First-principles data

crystal, system, functional, remark, result
an isolated pair of neutral Kr and Sr atoms, "lowest electronic state found, spin-unrestricted", scalar-relativistic LDA, unlike r2SCAN's, net number of unpaired spins at a separation of 1 Å 0.00; net number of unpaired spins at a separation of 1.2 Å 2; net number of unpaired spins at a separation of 1.3 Å 2
single gas-phase pair of neutral Rh and In atoms, "spin-polarized (unrestricted), lowest state found", scalar-relativistic MP2, unlike r2SCAN's, net number of unpaired spins at a separation of 1 Å 0.00; net number of unpaired spins at a separation of 1.2 Å 0.00
an isolated pair of neutral Xe and Tl atoms, "lowest electronic state found, spin-unrestricted", scalar-relativistic Hartree-Fock, unlike r2SCAN's, net number of unpaired spins at a separation of 0.45 Å 3; net number of unpaired spins at a separation of 0.7 Å 5
an isolated pair of neutral Al and Cd atoms, "lowest electronic state found, spin-unrestricted", scalar-relativistic LDA, unlike r2SCAN's, net number of unpaired spins at a separation of 1.4 Å 1; net number of unpaired spins at a separation of 1.5 Å 1